GaMo3B3 (Imm2) by SevenNet-0 (machine-learned potential) (remark: doubtful: the cell and its end members may not have kept one structure) -> ΔE_mix vs. Immm Mo3B4 and Immm Mo3Ga4 -37.22 meV atom⁻¹
Ga3Mo3B (Imm2) by optPBE-vdW (remark: doubtful: it includes the strain energy of another functional's geometry) -> ΔE_mix vs. Immm Mo3B4 and Immm Mo3Ga4 239.6 meV atom⁻¹